Within r2SCAN+rVV10, 1-octanethiol adsorbed on amorphous SiO2 with 4.1 OH per nm² (2.90 nm² cell) (remark: not checked against measurements; one patch of a glass that a learned potential made; the slab has a lower form) is found to have an energy of molecular adsorption, with negative values meaning bound of -1.04 eV.